- HZO (HfZrO4) (Cmmm), In_Zr: DFT (r2SCAN) Bader charge of the In atom (defect charge +1) 1.98 e
- non-crystalline InGaZnO4 carrying 6.9 OH per nm² of surface, Cl atom (in Cl2HOSi; bonded to Si; one of 2 alike) of the adsorbed product of the step O-SiCl3* + H2O → O-SiCl2(OH)* + HCl (earlier: SiCl4 binds at O-H and loses Cl as HCl), coverage 0.86 × 10¹⁴ cm⁻²: HSE06 ΔSCF on r²SCAN+rVV10 geometries (remark: its lab check passed, but had no case like this; one small patch, and a learned potential made the glass; the surface is metastable, as it has a lower form; the product may have lower forms) core-level Cl 2p3/2 binding energy (from the vacuum level of the adsorbate-free surface, calibrated to one measured line) 205.08 eV
- ZrO2:N,Cl in the polar Pca21 orthorhombic phase, 3.12% N and 3.12% Cl anion-site substitution, stress-free Zr32O60N2Cl2 supercell, lowest-barrier unconstrained polarization reversal pathway found in 32 f.u.: r²SCAN+rVV10 (remark: not checked against measurements) switching barrier 44.2 meV per formula unit
- tungsten carbide (WC) (P-6m2), N interstitial migration, resting configuration: N substituting for C, displaced C atom pushed off its site, minimum-diffusivity direction, near-isotropic: RPBE + harmonic transition-state theory on rescaled r²SCAN geometries and vibrations (remark: not checked against measurements; a lower path may have been missed; most of the impurity would be trapped at vacancies, so a measured diffusivity would be lower) log10 of the diffusivity in m²/s (100 °C) -38.1, log10 of the diffusivity in m²/s (400 °C) -23.7, log10 of the diffusivity in m²/s (800 °C) -16.9, activation energy of diffusion (Arrhenius slope at 400 °C) 2.41 eV, log10 of the diffusion prefactor D0 in m²/s (400 °C) -5.6